First-principles data

Q: What does LAK give for C13H11Br2N2Sb (space group No. 8) (+2% equibiaxial strain in (001))?
A: The hole mass (harmonic mean over directions) is 6.484 m_e.

Task: estimate the EAM (force field) result for FePtCu2 (space group No. 119).
Answer: elastic constant C44 92.71 GPa, Poisson's ratio (Hill average) 0.373, longitudinal speed of sound in a polycrystal 4.023 km/s, transverse speed of sound in a polycrystal 1.812 km/s and elastic Debye temperature 266.1 K

Task: estimate the GGA-PBEsol result for Pt2Zn4InSi (space group No. 187) (with the lattice vectors of Pt2Zn4AlSi).
Answer: theoretical band gap 0.00 eV

Task: estimate the GGA-PBEsol result for Ti3NbSi2 (space group No. 65).
Answer: volume 15.3 Å³ per atom

Q: What does BEEF-vdW give for Li3VSe4 (space group No. 44)?
A: The net magnetic moment is 0.06 μB per atom.

Task: estimate the r2SCAN+D3(BJ) result for Kr (space group No. 225) (+3% (111) biaxial strain, out-of-plane dimension fixed).
Answer: mean electron effective mass 0.49 electron masses
As measured, unstrained Kr (solid, Fm-3m) has an electron mass of 0.5 m_e (from Wannier series of methyl iodide impurity, impurity absorption spectra).

Q: What does HSE give for Ba2Sr4N3H3 (space group No. 12) (+1.5% (010) biaxial strain, out-of-plane dimension fixed)?
A: The theoretical smallest direct gap is 2.605 eV, the energy relative to the unstrained cell is 2.463 meV/atom and the mean in-plane stress, positive in tension is 1.231 GPa.

Task: estimate the r²SCAN result for RuRe3 (space group No. 11).
Answer: formation energy 0.06 eV per atom